Calculations on AlAg2Ba (Cmcm) with BEEF-vdW yield a density of states within about 0.2 eV of the Fermi level of 0.698 states/eV per atom.

Calculations on AlTi3C2 (P63/mmc) (under biaxial strain of -1% in the (11-20) plane) with r2SCAN+D3(BJ) yield a density of states within about 0.4 eV of the Fermi level of 0.288 states/eV per atom, an energy relative to the unstrained cell of 3.202 meV/atom and a mean in-plane stress, positive in tension of -4.172 GPa.